Calculated properties

- Se4 Ti3 [#176], Ir_{Ti}, sublattice concentration 1/12: vdW-DF2 (remark: doubtful: it includes the strain energy of another functional's geometry) substitutional energy 2.96 eV
- Ag1 Bi1 Se3 Sr1 [#11], (0 1 0) surface plane, t_film = 6.3 Å: HLE17 valence band maximum below the vacuum level 5.94 eV
- cubic perovskite BaMoO3 [#221]: PBEsol+DMFT largest screened d-shell local moment in the paramagnetic phase 0.619 Bohr magnetons, largest instantaneous d-electron local moment 1.809 Bohr magnetons, quasi-particle mass in units of the bare band mass 1.622
- Ag4 Pd1 Sr1 [#187], Ag_{Pd}^×, 36-atom supercell, referenced to the pure elements: MACE-MPA-0 (machine-learned potential) formation enthalpy 0.42 eV